First-principles data

Cu5Ge2 (Cmcm) by r2SCAN -> mean Bader basin volume (Cu) 11.9 Å³, mean Bader basin volume (Ge) 16.5 Å³
La2Zn5Si3 (P-4m2) by r2SCAN -> interband ε2 (0.5 eV) 96, interband ε2 (0.75 eV) 65, interband ε2 (1 eV) 44, interband ε2 (1.25 eV) 45, interband ε2 (1.5 eV) 35, interband ε2 (2 eV) 28